First-principles data

Within PBEsol, a neutral Cd-on-Zn antisite (next to 4 S) in Cd2Zn2S3Se [P3m1] (32-atom cell, from the pure elements) is found to have a formation energy of 0.24 eV. Na3Ba3PBi2 [P-62m, no. 189] was studied in PBEsol, where its elastic constant C13 equals 18.09 GPa, its elastic constant C33 equals 54.56 GPa, its elastic constant C44 equals 22.34 GPa, its Poisson's ratio (Hill average) equals 0.234, its longitudinal speed of sound in a polycrystal equals 3.211 km/s and its transverse speed of sound in a polycrystal equals 1.891 km/s.